[r2SCAN-L] NaB₁₅ (space group No. 74): E_form = -0.08 eV atom⁻¹
[SCAN] CrF2 (space group P21/c): E_form = -2.71 eV atom⁻¹ [measured: formation enthalpy = -778.2 kJ/mol, or -2.689 eV/atom (298 K)]